HSE06 hybrid DFT gives Zn2Sn2BiAsSb2 (P1, No. 1) (remark: doubtful: it includes the strain energy of another functional's geometry) a ΔH_mix relative to ZnSnAsSb (Cc) and ZnSnBiSb (Cc) of 8.667 meV/atom.
TPSS predicts that Ti8C5 (R-3m, No. 166) has an average DOS within approximately ±0.4 eV of the Fermi level of 0.504 states/eV per atom.
r2SCAN+rVV10 predicts that V2MnBr6 (C2/m, No. 12) (remark: not the ground state) has a largest local magnetic moment (spin contribution) of 4.618 μB.
DFT (PBEsol) predicts that W9Sn2Pt16 (Immm, No. 71) (near configuration) has an average DOS within approximately ±0.4 eV of the Fermi level of 0.538 states/eV per atom.